DFT results

According to PET-OMat-S (machine-learned potential), tetragonal Y2Co3RuSi4 (P-4m2) has a Hill-averaged shear modulus G_H of 85.47 GPa, an E_Hill of 213.8 GPa, an elastic constant C11 of 244.4 GPa, an elastic constant C12 of 89.25 GPa, an elastic constant C13 of 97.79 GPa and an elastic constant C33 of 229.7 GPa.